Computed values

crystal & space group & theory & B$_{0}$ [GPa] \\
\hline
LiNiGa2 & Fm-3m & r²SCAN & 108 \\
Ti$_{2}$VO$_{6}$ & Pmn2$_{1}$, No. 31 & r2SCAN+U & 189 \\
Cs2NaZrTeI5 & I4 & r2SCAN+rVV10 & 17 \\
TlCa2SbO6 & P21/c & r2SCAN+rVV10 & 145 \\
Gd$_{8}$Sc$_{8}$W$_{7}$TeO$_{48}$ & P1, No. 1 & r²SCAN & 162 \\
ZrGeAs & P4/nmm & r²SCAN & 118 \\
Ni$_{3}$CoO$_{7}$ & P$\bar{1}$, No. 2 & r²SCAN & 209 \\
Ti$_{7}$TaN$_{8}$ & Fm$\bar{3}$m, No. 225 & r²SCAN & 303 \\
Lu$_{2}$RhIr & Fm$\bar{3}$m, No. 225 & DFT-LDA & 164 \\
BiTaO$_{4}$ (bismuth tantalate) & C2/c, No. 15 & r2SCAN+rVV10 & 100 \\
NaCu$_{3}$HfTiO$_{6}$ & P6$_{3}$22, No. 182 & r²SCAN & 129 \\
Y2ON & I41/amd & r²SCAN & 166 \\
GaBi (gallium bismuthide) & P4/nmm, No. 129 & r2SCAN+rVV10 & 43 \\
Zn$_{4}$Sb$_{2}$Te$_{3}$ & P222$_{1}$, No. 17 & r2SCAN+rVV10 & 48 \\
Ag$_{2}$CuO$_{4}$ & Pc, No. 7 & r2SCAN+U & 85 \\
Cu13Mg3Co4Pt3Rh3O26 & R3 & r2SCAN+U & 171 \\
TiCu$_{3}$Al & Cmcm, No. 63 & r²SCAN & 151 \\
Ir2Pt4InSn & P4/mmm & r²SCAN & 241 \\
AgGa2Ge2As5 & C2 & r²SCAN & 67 \\
MgAlBiTe & R3m, No. 160 & r2SCAN+rVV10 & 42 \\
Nb$_{5}$MoGa$_{2}$ & P$\bar{4}$m2, No. 115 & r²SCAN & 182 \\
LaNiBi & F$\bar{4}$3m, No. 216 & r²SCAN & 77 \\
HfAuSn & F$\bar{4}$3m, No. 216 & r²SCAN & 123 \\
MgGaB$_{6}$ & Cmce, No. 64 & r2SCAN+rVV10 & 155 \\
Ni$_{2}$MnSeS$_{2}$ & P6$_{3}$/mmc, No. 194 & r²SCAN & 95 \\
In2Ge3SiS2 & P3m1 & r2SCAN+rVV10 & 45 \\
Cu$_{2}$TiSe$_{3}$ & Pmmn, No. 59 & r2SCAN+rVV10 & 29 \\
vysotskite (palladium(II) sulfide) & - & r2SCAN+rVV10 & 131 \\
MgPo (magnesium polonide) & R$\bar{3}$m, No. 166 & r²SCAN & 44 \\
Ir3Ga4Al & P-4n2 & r²SCAN & 183 \\
BiRhSe & P2$_{1}$3, No. 198 & r2SCAN+rVV10 & 117 \\
Na3Cu3SeS2 & Cmcm & r2SCAN+rVV10 & 28 \\